We ran HSE on Zn$_2$GeTe$_4$ (I$\bar{4}$2m) (+1.5% uniaxial strain along [100], other dimensions held) and found that its mean distance to the nearest neighbour is 2.623 Å, its shortest distance from Zn to its first shell of neighbours is 2.674 Å and its longest distance from Zn to its first shell of neighbours is 2.676 Å.

We ran r²SCAN+D3(BJ) on In$_2$BiSbS$_2$ (Cm) (-3% uniaxial strain along [010], other dimensions held) and found that its mean distance to the nearest neighbour is 2.631 Å, its shortest distance from In to its first shell of neighbours is 2.540 Å and its longest distance from In to its first shell of neighbours is 2.852 Å.

We ran r²SCAN on VW (Cmmm) (on the lattice of TaW) and found that its mean distance to the nearest neighbour is 2.772 Å and its mean distance from the V site to its 8 nearest neighbours is 2.794 Å.

We ran r²SCAN on Na$_3$InP$_2$ (Ibam) (-3% biaxial strain in the (001) plane, other dimensions held) and found that its mean distance to the nearest neighbour is 2.696 Å, its shortest distance from Na to its first shell of neighbours is 2.765 Å and its longest distance from Na to its first shell of neighbours is 3.487 Å.

We ran r²SCAN on CaAg$_4$P$_2$ (Cmmm) (+1.6% biaxial strain in the (001) plane, other dimensions held) and found that its mean distance to the nearest neighbour is 2.613 Å, its shortest distance from Ag to its first shell of neighbours is 2.662 Å and its longest distance from Ag to its first shell of neighbours is 2.944 Å.

When Ir2PtNi (I-4m2) (on the lattice of Ir2CoNi) is calculated with r²SCAN, the mean distance to the nearest neighbour is 2.561 Å and the mean distance from the Pt site to its 12 nearest neighbours is 2.590 Å.

We ran r²SCAN on TiRh$_2$ (Cmmm) (+1% biaxial strain in the (001) plane, other dimensions held) and found that its mean distance to the nearest neighbour is 2.651 Å, its shortest distance from Rh to its first shell of neighbours is 2.615 Å and its longest distance from Rh to its first shell of neighbours is 2.864 Å.

We ran r²SCAN on SrRu$_2$O$_6$ (P$\bar{3}$1m) (-4.5% biaxial strain in the (0001) plane, other dimensions held) and found that its mean distance to the nearest neighbour is 1.956 Å, its shortest distance from O to its first shell of neighbours is 1.899 Å and its longest distance from O to its first shell of neighbours is 1.899 Å.

We ran r²SCAN on NaLaRuH$_6$ (F$\bar{4}$3m) (+4.5% shear strain between [001] and [110]) and found that its mean distance to the nearest neighbour is 1.890 Å, its shortest distance from Na to its first shell of neighbours is 2.529 Å and its longest distance from Na to its first shell of neighbours is 2.641 Å.

When BaLaSi$_2$Ge$_2$ (P$\bar{3}$m1) (on the lattice of BaLaAl2Ge2) is calculated with r²SCAN, the mean distance to the nearest neighbour is 2.793 Å and the mean distance from the Si site to its 3 nearest neighbours is 2.559 Å.

We ran r²SCAN on CsRbKBi (F$\bar{4}$3m) (on the lattice of CsRbKSb) and found that its mean distance to the nearest neighbour is 3.807 Å and its mean distance from the Bi site to its 8 nearest neighbours is 3.807 Å.

We ran r²SCAN on Sr$_2$BiH$_2$ (I4/mmm) (on the lattice of Sr2BiF2) and found that its mean distance to the nearest neighbour is 2.702 Å and its mean distance from the H site to its 4 nearest neighbours is 2.474 Å.

We ran r²SCAN on Sr5MgS6 (C2/m) (on the lattice of Ca5MgS6) and found that its mean distance to the nearest neighbour is 2.719 Å and its mean distance from the Sr site to its 6 nearest neighbours is 2.847 Å.

When Y$_2$ScAg$_3$ (P4/mmm) (on the lattice of Y2ScCu3) is calculated with r²SCAN, the mean distance to the nearest neighbour is 2.902 Å and the mean distance from the Ag site to its first shell of neighbours is 3.076 Å.

We ran r²SCAN on La$_2$NiCuC (P4/mmm) (on the lattice of La2NiZnC) and found that its mean distance to the nearest neighbour is 2.455 Å and its mean distance from the Cu site to its 22 nearest neighbours is 3.742 Å.

We ran r²SCAN on Ta$_2$HfAsP$_2$ (Amm2) (on the lattice of Ta2NbAsP2) and found that its mean distance to the nearest neighbour is 2.544 Å and its mean distance from the Hf site to its 6 nearest neighbours is 2.602 Å.

When Li5Se (P-62m) (on the lattice of Ag5Se) is calculated with r²SCAN, the mean distance to the nearest neighbour is 2.811 Å and the mean distance from the Li site to its 12 nearest neighbours is 2.958 Å.

When CaMgPd2Si2 (P-3m1) (on the lattice of CaMgPd2Ga2) is calculated with r²SCAN, the mean distance to the nearest neighbour is 2.696 Å and the mean distance from the Si site to its 10 nearest neighbours is 2.859 Å.

We ran r²SCAN on LuRhPtAu (Pmmm) (on the lattice of ScRhPtAu) and found that its mean distance to the nearest neighbour is 2.803 Å and its mean distance from the Lu site to its 12 nearest neighbours is 2.827 Å.

When AlPS$_3$Se (P1) (+1.6% biaxial strain in the (001) plane, other dimensions held) is calculated with r²SCAN, the mean distance to the nearest neighbour is 2.123 Å, the shortest distance from Al to its first shell of neighbours is 2.282 Å and the longest distance from Al to its first shell of neighbours is 2.405 Å.

We ran r²SCAN on La$_2$YO$_3$ (P$\bar{3}$m1) (+2.4% biaxial strain in the (0001) plane, other dimensions held) and found that its mean distance to the nearest neighbour is 2.474 Å, its shortest distance from O to its first shell of neighbours is 2.384 Å and its longest distance from O to its first shell of neighbours is 2.753 Å.

We ran r²SCAN on HfZrO (P3m1) (+1.2% shear strain between [0001] and [1-100]) and found that its mean distance to the nearest neighbour is 2.302 Å, its shortest distance from Zr to its first shell of neighbours is 2.329 Å and its longest distance from Zr to its first shell of neighbours is 2.348 Å.

When YAuZnIn (F$\bar{4}$3m) (on the lattice of ScAuZnIn) is calculated with r²SCAN, the mean distance to the nearest neighbour is 2.887 Å and the mean distance from the Y site to its 8 nearest neighbours is 2.887 Å.

We ran r²SCAN on Ta2Co (I4/mcm) (+2% biaxial strain in the (110) plane, other dimensions held) and found that its mean distance to the nearest neighbour is 2.595 Å, its shortest distance from Co to its first shell of neighbours is 2.533 Å and its longest distance from Co to its first shell of neighbours is 2.641 Å.

When Si$_2$Ge$_3$C (Imm2) (+1.5% shear strain between [010] and [100]) is calculated with r²SCAN, the mean distance to the nearest neighbour is 2.140 Å, the shortest distance from Si to its first shell of neighbours is 2.353 Å and the longest distance from Si to its first shell of neighbours is 2.398 Å.

When alpha-Zn2V2O7 (C2/c) (+3% biaxial strain in the (001) plane, other dimensions held) is calculated with r²SCAN, the mean distance to the nearest neighbour is 1.753 Å, the shortest distance from O to its first shell of neighbours is 1.663 Å and the longest distance from O to its first shell of neighbours is 1.780 Å.

When Ba$_2$AgAuP$_2$ (P$\bar{6}$m2) (on the lattice of Ba2AgAuAs2) is calculated with r²SCAN, the mean distance to the nearest neighbour is 2.933 Å and the mean distance from the P site to its 3 nearest neighbours is 2.655 Å.

When RaSr2Se3 (P-3m1) (+2% biaxial strain in the (11-20) plane, other dimensions held) is calculated with r²SCAN, the mean distance to the nearest neighbour is 3.234 Å, the shortest distance from Se to its first shell of neighbours is 3.202 Å and the longest distance from Se to its first shell of neighbours is 3.415 Å.

When BaRh$_3$B$_2$ (P6/mmm) (+2% biaxial strain in the (0001) plane, other dimensions held) is calculated with r²SCAN, the mean distance to the nearest neighbour is 2.365 Å, the shortest distance from Rh to its first shell of neighbours is 2.247 Å and the longest distance from Rh to its first shell of neighbours is 2.247 Å.

When Zr$_3$Ti$_6$CN$_2$ (C2/m) (+2.4% biaxial strain in the (001) plane, other dimensions held) is calculated with r²SCAN, the mean distance to the nearest neighbour is 2.149 Å, the shortest distance from C to its first shell of neighbours is 2.099 Å and the longest distance from C to its first shell of neighbours is 2.369 Å.

When Sc$_2$HfSe$_4$ (Cmmm) (on the lattice of Sc2HfS4) is calculated with r²SCAN, the mean distance to the nearest neighbour is 2.589 Å and the mean distance from the Se site to its first shell of neighbours is 2.613 Å.

When OsCu5 (Cmmm) (on the lattice of OsPt5) is calculated with r²SCAN, the mean distance to the nearest neighbour is 2.675 Å and the mean distance from the Cu site to its 12 nearest neighbours is 2.787 Å.